Calculated properties

PBE predicts that VCo2NiSi2 (Pmn21, #31) has a length of lattice vector a of 3.638 angstrom, a cell parameter along the b axis of 5.671 angstrom, a cell length c of 6.839 angstrom, a theoretical density of 6.678 g/cm³, a mean NN distance of 2.324 angstrom and a shortest interatomic distance of 2.235 angstrom.
MACE-MPA-0+D3(BJ) (machine-learned potential) predicts that a sheet of CdI2-type HfSe2 (4 layers) has a cleavage energy Ecl of 0.5 J/m^2.
LDA gives the WN2(11-20) surface (P-6m2, #187) (4.3 Å film) (remark: doubtful: it includes the strain energy of another functional's geometry) a surface energy γ of 3.9 J/m^2.
r2SCAN predicts that the point defect S_Cl in tetragonal LaOCl (1 in 16) has a length of lattice vector a of 4.116 angstrom, a cell length c of 6.973 angstrom, an average distance from the dopant site to its 18 nearest neighbors of 3.482 angstrom and a volume change per atom of 0.218 %.
PBEsol gives TiTaSi4 (F222, #22) a V/N of 14 Å3/atom.
PBE predicts that IrPd3 (Pm-3m) has a V/N of 15 Å3/atom.
PET-OMat-S+D3(BJ) (machine-learned potential) gives CsK2RbI2Br2 (I-4m2, #119) a bulk modulus K of 12 GPa.
PBEsol gives the In3Al2As5(100) surface (Imm2, #44) (8.4 Å film) a mean NN distance of 2.514 angstrom, a slab thickness between the outermost nuclei of 7.118 angstrom and a shortest interatomic distance of 2.437 angstrom.
LDA predicts that the Co2GeSi(001) surface (P21, #4) (9.0 Å film) (remark: doubtful: it includes the strain energy of another functional's geometry) has a surface energy γ of 2.4 J/m^2.
PBE+D3 gives the (001) surface of GaAlS3 (C2/m) (6.8 Å film) an E_vac − E_CBM of 4.6 eV.
PBE predicts that the Ta2AsP(010) surface (Imm2, #44) (3.4 Å film) has an E_vac − E_CBM of 4.7 eV.
PBEsol predicts that the HfTi5N6(100) surface (C2/m, #12) (13.6 Å film) has a work function Φ of 3.2 eV.
PET-OMat-S (machine-learned potential) predicts that Al substituting for Si (next to 4 Sn) in Si2SnGe (Pmm2) (1 in 12) has a ΔE_sub of 0.3 eV.
PBE predicts that Na2AlGaSi4O12 (C2, #5) has a heat of formation of -2.6 eV/atom.
PET-OMat-S+D3(BJ) (machine-learned potential) gives Ga2TeSe (P3m1, #156) (remark: without LO-TO splitting) a maximum zone-center phonon frequency (no LO-TO splitting) of 285 1/cm.
PBEsol+D3(BJ) predicts that a sheet of Bi3SbTe6 (Pm, #6) (2 layers) has an ionization potential (IP) of 4.9 eV.